1. Zr4Co7Ge6 (space group Im-3m), Ag substituting for Zr, 1 in 8: DFT (r2SCAN) substitution energy 3.14 eV
2. AgCuAl6 (space group Fm-3m), Pt substituting for Cu, 1 in 4: DFT (PBEsol) substitution energy -1.70 eV
3. NbCuAl2 (space group P4/mmm), substitutional Co impurity at the Cu site, 1 in 8: DFT (PBEsol) substitution energy 0.28 eV
4. sodalite-type Ca4Al6O13, substitutional Ni impurity at the Al site, 1 in 12: r2SCAN+rVV10 substitution energy 6.72 eV
5. GaBiO4 (space group Cmmm), substitutional Cl impurity at the O site (next to 1 Bi and 2 Ga), 1 in 16: MS-B86bl (remark: doubtful: it includes the strain energy of another functional's geometry) substitution energy 1.10 eV
6. L12 Pt3In (space group Pm-3m), substitutional Ag impurity at the Pt site, 1 in 24: PET-MAD-S 1.6 (machine-learned potential) substitution energy 0.53 eV
7. Cd3ZnSSe3 (space group Amm2), substitutional Al impurity at the Zn site, 1 in 4: DFT (r2SCAN) substitution energy 0.58 eV
8. CaHBr2 (space group P-1), substitutional Cl impurity at the Br site (site 2 of 2), 1 in 16: hybrid DFT (HSE06) substitution energy -0.41 eV
9. Ti5C4O (space group R-3m), substitutional P impurity at the C site (site 1 of 2), 1 in 16: hybrid DFT (HSE06) substitution energy 1.60 eV
10. rock-salt ScS (space group Fm-3m), substitutional Ni impurity at the Sc site, 1 in 16: PET-OMat-S (machine-learned potential) substitution energy 1.78 eV
11. CaNiSi2 (space group C2/c), As substituting for Si (4-fold site), 1 in 16: r2SCAN+rVV10+SOC (remark: doubtful: it includes the strain energy of another functional's geometry) substitution energy -0.04 eV
12. Ba2PtSi (space group Amm2), substitutional Ge impurity at the Si site, 1 in 8: DFT (PBEsol) substitution energy -0.10 eV
13. CdZn2S3 (space group R3m), substitutional Hg impurity at the Zn site (site 1 of 2), 1 in 8: hybrid DFT (HSE06) (remark: doubtful: it includes the strain energy of another functional's geometry) substitution energy 1.46 eV
14. 4Hb-TaS2, substitutional vanadium impurity at the Ta site (site 1 of 2), 1 in 12: SevenNet-l3i5 (machine-learned potential) (remark: doubtful: it includes the strain energy of another functional's geometry) substitution energy 0.43 eV
15. tetragonal YSi2, substitutional Sr impurity at the Y site, 1 in 10: hybrid DFT (HSE06) (remark: doubtful: it includes the strain energy of another functional's geometry) substitution energy 1.02 eV
16. γ-MoC (space group P-6m2), substitutional Sb impurity at the Mo site, 1 in 18: DFT (PBEsol) substitution energy 5.73 eV
17. TiHf2TaSe8 (space group P2/m), substitutional Bi impurity at the Hf site (site 1 of 2), 1 in 4: r2SCAN+D3(BJ)-ATM (remark: doubtful: it includes the strain energy of another functional's geometry) substitution energy 4.80 eV
18. CoSn2 (space group I4/mcm), Sb substituting for Sn, 1 in 16: r2SCAN+rVV10 substitution energy 0.21 eV
19. A15 Nb3Al (space group Pm-3n), substitutional Au impurity at the Al site, 1 in 8: DFT (PBEsol) substitution energy -0.09 eV
20. CuO (space group P42/mmc), substitutional Br impurity at the O site, 1 in 16: hybrid DFT (HSE06) substitution energy 1.66 eV
21. Sn4Si4CGe7 (space group P1), substitutional Ga impurity at the Si site (site 4 of 4), 1 in 8: hybrid DFT (HSE06) substitution energy 0.03 eV
22. Cd3Hg3S4Se2 (space group P3m1), substitutional I impurity at the Se site (next to 4 Cd), 1 in 6: DFT (r2SCAN) substitution energy 0.71 eV
23. HfTiN2O (space group I4mm), substitutional Ga impurity at the Ti site, 1 in 5: DFT (r2SCAN) substitution energy 5.57 eV
24. wurtzite-stannite MgCu2SiSe4, substitutional Cl impurity at the Se site (site 1 of 3), 1 in 16: DFT (r2SCAN) substitution energy 0.64 eV
25. stannite Cu2HgGeS4, substitutional Nb impurity at the Hg site, 1 in 5: hybrid DFT (HSE06) (remark: doubtful: it includes the strain energy of another functional's geometry) substitution energy 0.23 eV
26. Hf2TiPt2Ni2As4 (space group Pm), substitutional Co impurity at the Ni site (9-fold site), 1 in 6: MACE-MPA-0 (machine-learned potential) substitution energy -0.02 eV
27. BaAg2GeSe4 (space group I222), substitutional Ga impurity at the Ge site, 1 in 4: hybrid DFT (HSE06) substitution energy -0.32 eV
28. Al2CO (space group R-3m), substitutional Ge impurity at the Al site (next to 6 C), 1 in 16: hybrid DFT (HSE06) (remark: doubtful: it includes the strain energy of another functional's geometry) substitution energy 4.21 eV
29. corundum-type Ti2O3 (space group R-3c), Mn substituting for Ti, 1 in 16: DFT (PBEsol) substitution energy 2.90 eV
30. tetragonal Zn2TiO4, substitutional Pt impurity at the Zn site (6-fold site), 1 in 8: hybrid DFT (HSE06) substitution energy 3.86 eV
31. Pt2Zn3Ge2 (space group P63/mmc), substitutional Al impurity at the Zn site (9-fold site), 1 in 18: r2SCAN+SOC substitution energy -0.59 eV
32. Heusler TiCo2Al (space group Fm-3m), substitutional Ni impurity at the Co site, 1 in 16: PET-OMat-S (machine-learned potential) substitution energy 0.08 eV